First-principles data

r²SCAN gives LuHf2(CN2)N3 (C2/m, no. 12) a magnetic moment per atom of 0.00 μ_B/atom.

r2SCAN+rVV10 predicts that EuHgSn2P2 (P-3m1, no. 164) (remark: the magnetic order is undecided) has a magnetic moment per atom of 1.17 μ_B/atom.

GGA-PBEsol gives BaZr6C3O6 (P-31m) a magnetic moment per atom of 0.00 μ_B/atom.

HSE predicts that Ag15CuBe8Ge8O32 (C2, no. 5) has a magnetic moment per atom of 0.00 μ_B/atom.

r2SCAN+U predicts that Ni5Nb3O12 (R3, no. 146) (remark: the magnetic order is undecided) has a magnetic moment per atom of 0.05 μ_B/atom.

r²SCAN predicts that CuGaO2 (copper gallium oxide) (P-4m2, no. 115) has a magnetic moment per atom of 0.00 μ_B/atom.

HSE predicts that CdZn7Se8 (F-43m, no. 216) has a magnetic moment per atom of 0.00 μ_B/atom.

HSE predicts that Na2WO4 (Fd-3m) has a magnetic moment per atom of 0.00 μ_B/atom.

r²SCAN predicts that Ti2NbMo2ReRu (Pnma, no. 62) has a magnetic moment per atom of 0.00 μ_B/atom.

r2SCAN+rVV10 predicts that Li2C5O5·2H2O (C2/c, no. 15) has a magnetic moment per atom of 0.00 μ_B/atom.

r²SCAN predicts that CoGeTeO6 (P42nm) has a magnetic moment per atom of 0.00 μ_B/atom.

r2SCAN+rVV10 gives CsRbNa2HfO4 (Ima2, no. 46) a magnetic moment per atom of 0.00 μ_B/atom.

r²SCAN predicts that PbGeS4 (P21/c) has a magnetic moment per atom of 0.00 μ_B/atom.

r²SCAN gives Co5Ir4 (Cmcm, no. 63) a magnetic moment per atom of 0.00 μ_B/atom.

r²SCAN predicts that Li3As4O12 (P-1, no. 2) (remark: the magnetic order is undecided) has a magnetic moment per atom of 0.05 μ_B/atom.

r²SCAN predicts that Ag8Ru8O27 (Pm, no. 6) has a magnetic moment per atom of 0.03 μ_B/atom.